Simulation summary

- Rh7Ir [Fm-3m], neutral missing Ir atom (v(Ir)), cell size N_atoms = 32: r²SCAN mean outward shift of the defect site's first shell of neighbours -0.008 Å, largest shift of a host atom 0.008 Å
- Sc4In3AlN8 [Pm], neutral N vacancy (next to 1 Al and 5 Sc), 32-atom cell: r²SCAN mean outward shift of the defect site's first shell of neighbours 0.065 Å, largest shift of a host atom 0.116 Å
- GaPd2Sc2 [Immm], neutral missing Pd atom (v(Pd)), cell size N_atoms = 30: r²SCAN mean outward shift of the defect site's first shell of neighbours -0.047 Å, largest shift of a host atom 0.318 Å
- VNb3TaN5 [Amm2], neutral missing Nb atom (Va(Nb)) (site 3 of 3), cell size N_atoms = 50: r²SCAN mean outward shift of the defect site's first shell of neighbours 0.116 Å, largest shift of a host atom 0.148 Å
- GaTi4C2S [P-6m2], neutral missing S atom (v(S)), cell size N_atoms = 32: r²SCAN mean outward shift of the defect site's first shell of neighbours 0.013 Å, largest shift of a host atom 0.043 Å
- GaAu2Sr5 [Fmmm], neutral missing Sr atom (v(Sr)) (9-fold site), cell size N_atoms = 32: r²SCAN mean outward shift of the defect site's first shell of neighbours -0.101 Å, largest shift of a host atom 0.595 Å
- Sn2Pb5S7 [P-1], neutral missing Pb atom (v(Pb)) (site 2 of 3), cell size N_atoms = 28: GGA-PBEsol mean outward shift of the defect site's first shell of neighbours 0.095 Å, largest shift of a host atom 0.204 Å
- Si6CGe5 [C222], neutral Si vacancy (next to 4 Ge), 24-atom cell: GGA-PBEsol mean outward shift of the defect site's first shell of neighbours -0.296 Å, largest shift of a host atom 0.453 Å
- Co5Ge3 [Cmmm], neutral Co antisite on the Ge site (Co(Ge)) (10-fold site), cell size N_atoms = 32: GGA-PBEsol mean outward shift of the defect site's first shell of neighbours -0.007 Å, largest shift of a host atom 0.149 Å
- GaIn6ScN8 [Pm], neutral Ga antisite on the In site (Ga(In)) (site 5 of 6), cell size N_atoms = 32: HSE mean outward shift of the defect site's first shell of neighbours -0.141 Å, largest shift of a host atom 0.153 Å
- ZrTiSb2 [P21], neutral Zr-on-Sb antisite (next to 6 Sb, 3 Ti and 4 Zr), 32-atom cell: r²SCAN mean outward shift of the defect site's first shell of neighbours -0.009 Å, largest shift of a host atom 0.203 Å
- K3NaZn2Sn2 [Pm], neutral K vacancy (site 3 of 3), 32-atom cell: r²SCAN mean outward shift of the defect site's first shell of neighbours -0.094 Å, largest shift of a host atom 0.777 Å